tetragonal CsNa2PO4 [I-42m, tetragonal] by PBEsol (remark: doubtful) => directional harmonic mean hole mass ⟨1/mh*⟩⁻¹ 1.929 m_e
MnMoIr6 [P-6m2], spins up-up-down by rev-vdW-DF2 => calculated electronic band gap 0.00 eV
HfV3CN2 [Imm2] by PET-OMAD-S (machine-learned potential) => lowest Γ-point phonon frequency excluding acoustic modes (imaginary reported as negative) 164.2 cm-1
Pd3In2 [Fddd] by AM05 => calculated electronic band gap 0.00 eV